Formula & Space group & Theory & Result \\
\hline
orthorhombic Pd1 Y3 & Pnma & r2SCAN & distance between the nearest yttrium and palladium atoms 2.81 Å \\
triclinic C$_6$H$_5$O$_2$N & P$\bar{1}$ & r²SCAN+rVV10 & distance between the nearest carbon and hydrogen atoms 1.08 Å; distance between the nearest hydrogen and oxygen atoms 1.08 Å; distance between the nearest carbon and oxygen atoms 1.22 Å; distance between the nearest carbon and nitrogen atoms 1.34 Å; closest C–C contact distance 1.38 Å \\
Tl3Er2ScTe6 & C2/m & r²SCAN+rVV10 & distance between the nearest scandium and tellurium atoms 2.96 Å; distance between the nearest erbium and tellurium atoms 3.04 Å; distance between the nearest thallium and tellurium atoms 3.40 Å \\
LaNiCu & Pmma & r2SCAN & closest Ni–Ni contact distance 2.37 Å; distance between the nearest nickel and copper atoms 2.42 Å; distance between the nearest lanthanum and nickel atoms 3.02 Å \\
triclinic C$_5$H$_5$AuClNO & P$\bar{1}$ & r²SCAN+rVV10 & distance between the nearest hydrogen and chlorine atoms 2.18 Å \\
Nb2Te4O13 & P-1 & r2SCAN & distance between the nearest niobium and oxygen atoms 1.82 Å; distance between the nearest tellurium and oxygen atoms 1.86 Å \\
monoclinic Ba1 Se6 Sn2 Zn1 & C2/c & r²SCAN+rVV10 & distance between the nearest tin and selenium atoms 2.49 Å; distance between the nearest zinc and selenium atoms 2.50 Å; distance between the nearest barium and selenium atoms 3.24 Å \\
YIrZn & Cmcm & r2SCAN & distance between the nearest iridium and zinc atoms 2.62 Å; distance between the nearest yttrium and iridium atoms 2.88 Å \\
tetragonal Al3 Pd12 Zn1 & P4/mmm & r2SCAN & distance between the nearest palladium and aluminum atoms 2.71 Å; closest Pd–Pd contact distance 2.73 Å; distance between the nearest palladium and zinc atoms 2.74 Å \\
monoclinic Mn1 O12 V5 & C2 & r²SCAN+U & distance between the nearest vanadium and oxygen atoms 1.65 Å; distance between the nearest manganese and oxygen atoms 2.06 Å \\
tetragonal Cr4 Mo1 V5 & P4/mmm & r2SCAN & distance between the nearest vanadium and chromium atoms 2.55 Å; distance between the nearest vanadium and molybdenum atoms 2.62 Å \\
monoclinic C3 Mn4 Sc2 Si3 & C2/c & r2SCAN & distance between the nearest manganese and carbon atoms 1.97 Å; distance between the nearest scandium and carbon atoms 2.23 Å; distance between the nearest manganese and silicon atoms 2.53 Å \\
tetragonal La2 Mg1 Pd3 Zn4 & P$\bar{4}$m2 & r2SCAN & distance between the nearest palladium and zinc atoms 2.59 Å; distance between the nearest magnesium and zinc atoms 2.66 Å; distance between the nearest lanthanum and palladium atoms 3.14 Å \\
Pd3B & Pnma & r2SCAN & distance between the nearest palladium and boron atoms 2.14 Å \\
tetragonal Al4 La1 Ru1 Si2 & P4/mmm & r2SCAN & closest Si–Si contact distance 2.33 Å; distance between the nearest ruthenium and aluminum atoms 2.50 Å; distance between the nearest lanthanum and silicon atoms 3.20 Å \\
tetragonal Ga1 Ir1 Mo1 & I4mm & r2SCAN & distance between the nearest iridium and gallium atoms 2.65 Å; distance between the nearest molybdenum and iridium atoms 2.70 Å \\
orthorhombic Ga1 La1 Ni2 & Pmma & r2SCAN & distance between the nearest nickel and gallium atoms 2.41 Å; distance between the nearest lanthanum and nickel atoms 2.82 Å \\
monoclinic Pt3 Sc2 Zn2 & C2/m & r2SCAN & distance between the nearest platinum and zinc atoms 2.54 Å; distance between the nearest scandium and platinum atoms 2.71 Å \\
Ca3Y5Se8 & R-3m & r2SCAN & distance between the nearest yttrium and selenium atoms 2.89 Å; distance between the nearest calcium and selenium atoms 2.91 Å \\
rhombohedral Cl6 Na2 Pb1 V1 & R3 & r²SCAN+U+rVV10 & distance between the nearest vanadium and chlorine atoms 2.52 Å; distance between the nearest sodium and chlorine atoms 2.69 Å; distance between the nearest lead and chlorine atoms 2.83 Å \\
monoclinic Ge4 Ir3 Ni1 & Pm & r2SCAN & distance between the nearest nickel and germanium atoms 2.43 Å; distance between the nearest iridium and germanium atoms 2.44 Å \\
rhombohedral Cr4 Mg1 S8 & R3m & r2SCAN & distance between the nearest chromium and sulfur atoms 2.38 Å; distance between the nearest magnesium and sulfur atoms 2.52 Å \\
triclinic C$_{18}$H$_{22}$CuN$_4$O$_6$ & P$\bar{1}$ & r²SCAN+rVV10 & distance between the nearest nitrogen and hydrogen atoms 1.03 Å; distance between the nearest hydrogen and carbon atoms 1.07 Å; distance between the nearest carbon and oxygen atoms 1.22 Å; distance between the nearest nitrogen and carbon atoms 1.34 Å; distance between the nearest copper and oxygen atoms 1.95 Å \\
monoclinic As4 Au4 Ba3 & C2/m & r²SCAN+rVV10 & distance between the nearest gold and arsenic atoms 2.57 Å; closest As–As contact distance 2.58 Å; distance between the nearest barium and gold atoms 3.24 Å \\
Ti12SnSb3 & Pmmm & r2SCAN & closest Ti–Ti contact distance 2.60 Å; distance between the nearest titanium and antimony atoms 2.92 Å; distance between the nearest titanium and tin atoms 2.92 Å \\
hexagonal Ba1 Pd1 Sb1 & P6$_3$/mmc & r²SCAN+rVV10 & distance between the nearest palladium and antimony atoms 2.64 Å; distance between the nearest barium and palladium atoms 3.61 Å \\
cubic Ga1 Mg3 & Pm$\bar{3}$m & r2SCAN & distance between the nearest magnesium and gallium atoms 3.05 Å; closest Mg–Mg contact distance 3.05 Å \\
Sr3La3ScSe8 & R-3m & r²SCAN+rVV10 & distance between the nearest scandium and selenium atoms 2.80 Å; distance between the nearest lanthanum and selenium atoms 3.02 Å; distance between the nearest strontium and selenium atoms 3.05 Å \\
Gd3AgO6 & P-1 & r2SCAN & distance between the nearest silver and oxygen atoms 2.00 Å; distance between the nearest gadolinium and oxygen atoms 2.25 Å \\
triclinic As2 K1 O7 Rh1 & P$\bar{1}$ & r2SCAN & distance between the nearest arsenic and oxygen atoms 1.67 Å; distance between the nearest rhodium and oxygen atoms 2.02 Å; distance between the nearest potassium and oxygen atoms 2.70 Å \\
orthorhombic Al1 Ga4 Zn5 & Pmmn & r2SCAN & distance between the nearest zinc and gallium atoms 2.60 Å; closest Zn–Zn contact distance 2.60 Å; distance between the nearest gallium and aluminum atoms 2.69 Å \\
Rb2Pt3USe6 & Fmmm & r²SCAN+rVV10 & distance between the nearest platinum and selenium atoms 2.46 Å; distance between the nearest uranium and selenium atoms 2.84 Å; distance between the nearest rubidium and selenium atoms 3.34 Å \\